| Formula | Space group | System | Theory | Remark | ρ(300 K) [micro-ohm cm] | observed |
|---|---|---|---|---|---|---|
| titanium tungsten ruthenium nitride (TiW2RuN2) | Imm2 | - | PBEsol | - | 64.5 | - |
| VRuIr6 intermetallic | P4/mmm | - | r2SCAN | - | 13.8 | - |
| TiNbMoZn intermetallic | P4mm | - | PBEsol | - | 37.9 | - |
| titanium molybdenum nitride (Ti3MoN4) | P-6m2 | - | r2SCAN | - | 49.1 | - |
| zirconium vanadium boride (ZrVB4) | P6/mmm | - | r2SCAN | - | 8.8 | - |
| SrRhNiGa2 intermetallic | I-4m2 | - | r2SCAN | - | 17.3 | - |
| Hf2ZrWN4 | P3m1 | - | PBEsol | - | 80.3 | - |
| tantalum tungsten molybdenum carbide (TaW2Mo2C5) | P3m1 | - | r2SCAN | - | 24.0 | - |
| V4SnB2Se | P-6m2 | - | PBEsol | - | 28.6 | - |
| CaCu2P | I-4m2 | - | PBEsol | - | 65.6 | - |
| TiNb2Mo5 intermetallic | I4/mmm | - | r2SCAN | - | 6.5 | - |
| titanium nickel silicide (TiNiSi2) | Pmn2_1 | - | PBEsol | - | 43.8 | - |
| ZrAl intermetallic | P4/mmm | - | PBEsol | - | 19.9 | ZrAl (Cmcm): resistivity 105 μΩ cm (293 K) |
| zirconium titanium nitride (ZrTi5N6) | P4/mmm | - | r2SCAN | - | 27.1 | - |
| NbSiC2 | P6_3mc | - | r2SCAN | - | 49.9 | - |
| Ba2AgSi | R3m | - | PBEsol | doubtful | 53.0 | - |
| Y2IrNiB2N2 | P-4m2 | - | r2SCAN | - | 28.9 | - |
| Au7Sn intermetallic | Fm-3m | lattice fixed to that of Pt7Sn | r2SCAN | - | 9.0 | - |
| SrTiPd2Al intermetallic | I-4m2 | - | r2SCAN | - | 113.5 | - |
| Pt2RhCu5 intermetallic | I4/mmm | - | r2SCAN | - | 10.8 | - |
| YNiAg intermetallic | Cmcm | - | r2SCAN | - | 23.6 | - |
| HfZrSiP | R3m | lattice fixed to that of HfZrAsP | PBEsol | - | 83.0 | - |
| ScTiCu4ZnAl | P4/mmm | - | r2SCAN | - | 18.8 | - |
| SrCaPdGa | Amm2 | - | PBEsol | - | 24.5 | - |
| HfZrCSe | P-6m2 | on the lattice of HfZrCS | PBEsol | - | 11.4 | - |
| Sc2AgCu | Cmcm | - | PBEsol | - | 26.4 | - |
| CuIr2 intermetallic | P-3m1 | - | PBEsol | - | 5.8 | - |
| Y2Pt3Cu intermetallic | R-3m | lattice fixed to that of Y2Ru3Cu | r2SCAN | - | 34.2 | - |
| Mg2PtAg intermetallic | P4/mmm | - | r2SCAN | - | 5.9 | - |
| BaRhInSn | R3m | - | r2SCAN | - | 52.1 | - |
| tantalum niobium titanium nitride (TaNb2Ti2N5) | P3m1 | lattice fixed to that of TaNb2V2N5 | PBEsol | - | 28.6 | - |
| Sc2ZnPd intermetallic | Fm-3m | - | r2SCAN | - | 23.1 | - |